Calculations on a neutral Mn interstitial in MnGa4 (Im-3m) (30-atom cell) with PBE yield a density of states N(E) averaged over approximately E<sub>F</sub> ± 0.4 eV of 0.428 states/eV per atom, a spin polarisation near the Fermi level of -23.28 %, a net spin magnetization integrated over the cell of 1.311 μB and a maximum spin magnetic moment on a single atom of 1.387 μB.

Calculations on Sn substituting for In (site 2 of 2) in In (P63/mmc) (2.78% Sn) with PBE yield a density of states N(E) averaged over approximately E<sub>F</sub> ± 0.4 eV of 0.475 states/eV per atom.

Calculations on Na2Re2AsP (P4mm) (under +3% of biaxial strain in the (001) plane) with LDA yield a density of states N(E) averaged over approximately E<sub>F</sub> ± 0.4 eV of 0.591 states/eV per atom.

Calculations on a neutral rhodium antisite on the calcium site (RhCa) in CaRh<sub>2</sub> (Fd-3m) (supercell size: 24 atoms) with r2SCAN yield a density of states N(E) averaged over approximately E<sub>F</sub> ± 0.4 eV of 0.974 states/eV per atom.